{"compound": "orthorhombic CaHfO3", "space_group": "Pnma", "method": "GW (G0W0 from r2SCAN)", "calculated VBM–CBM gap [eV]": 6.88}
{"compound": "LiMnGaF6", "space_group": "P-31c", "method": "DFT-HSE06", "calculated VBM–CBM gap [eV]": 5.61}
{"compound": "PdCu3", "space_group": "I4/mmm", "method": "DFT-r2SCAN", "calculated VBM–CBM gap [eV]": 0.00, "observed": "PdCu3 (Fm-3m): band gap 0 eV (a metal, no gap)"}
{"compound": "CdPa2NpO8", "space_group": "I-4m2", "method": "DFT-HSE06", "calculated VBM–CBM gap [eV]": 3.34}